Calculated properties

At the TASK level, GaNaO₂ (R-3m) (constrained to the AgGaO₂ lattice) shows a conduction-band effective mass of 0.39 m₀.

At the DD-r²SCANH level, C2N4O4S3 (C2/c) shows a calculated direct gap Eg,dir of 4.109 eV.